Calculated properties

We ran rev-vdW-DF2 on H<sub>2</sub>O adsorbed on the (0001) surface of ruthenium precovered with 2.9 tmm per nm² (1.02 nm² cell, tmm: trimethylenemethane) and found that its intra-adsorbate O–H bond length is 0.97 Å.